Task: estimate the RPBE result for the isolated Co adatom on Ni(111) at an A step (square microfacet) (remark: the same calculation in r2SCAN+rVV10 missed its lab check on metal adatoms).
Answer: step-foot adsorption energy, E_ads = E(slab+atom) − E(slab) − E(atom) -3.906 eV

Q: What does B2GP-PLYP-D3(BJ)//ωB97X-D3(BJ) give for the gas-phase dissociative electron attachment e⁻ + PdCp(OH) → PdCp + OH⁻ (remark: not checked against measurements; a ground state's spin is unsure; a structure keeps a stray imaginary mode)?
A: The thermochemical threshold at 0 K is 0.96 eV.

Q: What does PBE0-D3(BJ)//ωB97X-D3(BJ) give for the gas-phase DEA reaction WF4 + e⁻ → WF3⁻ + F (remark: not checked against measurements)?
A: The thermochemical threshold at 0 K is 4.11 eV.

Q: What does B3LYP-D4/C-PCM with no outer waters give for the aqueous [Fe(C2H7NO)(H2O)5]³⁺ ion (octahedral, sextet, ligand bound by 1 alcohol O, protonated at amine N; ligand, in any protonation state: ethanolamine)?
A: The max. harmonic vib. freq. is 3812 1/cm.

Q: What does PBEsol on r2SCAN+rVV10 geometries give for a (001)-oriented SrTiO3/SrHfO3 perovskite superlattice (1 and 1 cation planes in turn, stress-free, space group Pc, pseudocubic axes a ≤ b) (remark: this method missed its lab check; its symmetry isn't settled)?
A: The high-frequency dielectric constant along a is 5.05, the electronic dielectric constant ε∞ along b is 5.05 and the clamped-ion dielectric constant in the c direction is 5.20.

Task: estimate the r2SCAN+rVV10 result for Y in place of Zr at the 180° domain wall on (010) in polar orthorhombic (Pca21) ZrO2 (with the tetragonal pattern kept and the polar layers in register, charge -1, defect at (0, 0, 0) of the non-polar parent's cell, one defect per 54 Å² of wall) (remark: not checked against measurements; uncorrected for its images' field, which can attract the wall).
Answer: defect–wall interaction energy, with attraction counted as positive 0.149 eV and magnitude of ΔE between the domains on either side of the wall 0.000 eV

Task: estimate the transition-state theory on HSE06-D3(BJ)//r2SCAN+rVV10 result for MoOF4 adsorbed on a full inhibitor layer of bis(dimethylamino)dimethylsilane (bound by SiMe2(NMe2)2 + H* → SiC4H12N* + C2H7N; 1.8 per nm²) on amorphous Al2O3 with 7.2 OH per nm² (1.11 nm² cell) (remark: not checked against measurements; one patch of a glass that a learned potential made; the slab has a lower form; with estimated vibrations).
Answer: Arrhenius E_des for intact molecular desorption at 400 °C 1.33 eV, log10 of the rate coefficient for molecular desorption in s⁻¹ at 250 °C 4.8, log10 of the rate coefficient for molecular desorption in s⁻¹ at 400 °C 7.7 and log10 of the rate coefficient for molecular desorption in s⁻¹ at 550 °C 9.5

Q: What does r2SCAN+rVV10 give for layer-doped Pca21 HfO2 (Al cation fraction 12.5%, adjacent cation planes parallel to the ab plane filled in succession, charge compensated by vacancies on 3.12% of the O sublattice) (stress-free, Hf28Al4O62 cell, single domain, axis 1 the long one and 3 along the polarization as counted from fluorite)?
A: The clamped-ion e33 is 0.49 C/m2, the e33, ionic part is -1.59 C/m2 and the C33 (clamped-ion) is 456 GPa.

Q: What does r2SCAN+rVV10 on r2SCAN geometries give for one impact of a neutral 50 eV Ar atom on clean Si(100)-p(2×2) with buckled dimers (incident along the normal, on a line that passes 1.79 Å from Si at the top and 0.84 Å from Si 1.4 Å below the top, slab at 0 K) (remark: not checked against measurements; one trajectory, not a mean)?
A: The ΔE from the pre-impact slab and free projectile to the relaxed slab and everything that left it, at rest is 10.13 eV.

Q: What does HSE06 on r2SCAN+rVV10 geometries give for a Pca2_1 ZrO2 (001) slab in vacuum (6 cation layers) (polar axis c, with 1 × (OH⁻ added on the positive face and H⁺ added on the negative face) per 27 Å² cell) (remark: this method missed its lab check; sensitive to the arrangement of H; the k-mesh can miss a band edge)?
A: The E_vac − E_VBM(bulk) at the positive polar surface is 7.51 eV and the IP (bulk VBM, P⁻ surface) is 7.49 eV.

Task: estimate the DFT-r2SCAN result for Sr on Ge's site in diamond-cubic Ge (Fd-3m).
Answer: unpaired electron number in the q = 0 state 0.0, unpaired electron number in the q = -1 state 1, unpaired electron number in the q = -2 state 0.0 and local magnetic moment on the Sr atom in charge state -1, within its PAW sphere 0.04 Bohr magnetons

Task: estimate the r2SCAN with half a core hole result for an O atom (of a hydroxyl; neighbours In at 2.23 Å (which has 5 O), In at 2.28 Å (6 O), In at 2.52 Å (6 O); H at 0.974 Å; 0.97 Å from the defect) at interstitial H (charge +1; as a hydroxyl; nearest metals In at 2.4 Å, In at 2.6 Å, Ga at 2.9 Å, In at 3.0 Å and Ga at 3.1 Å) in amorphous InGaZnO4 (remark: such values missed their lab check; a learned potential made the glass).
Answer: O K-edge XAS onset shift vs. the same atom in the defect-free structure 2.12 eV and centre-of-gravity shift of the O K-edge absorption spectrum with respect to the same atom in the defect-free cell 1.16 eV